Simulation summary

the Σ37 (610)[001] symmetric tilt grain boundary in fcc Ir by r²SCAN => shortest Ir-Ir distance 2.35 Å